hydroxyl-covered monoclinic HfO₂(001) with a bridging OH density of 7.6 × 10¹⁴ cm⁻², Cl atom (bonded to B, and to Hf of the surface) of intact adsorbed BCl3, coverage 0.95 per nm²
functional: r2SCAN on r2SCAN+rVV10 geometries
ground-state QTAIM charge of Cl: -0.68 e
Bader atomic charge q(Cl) in the core-hole final state, hole charge counted: 0.04 e
screening electrons gained by the adsorbate with the core hole (Bader count, which overstates charge transfer): 0.17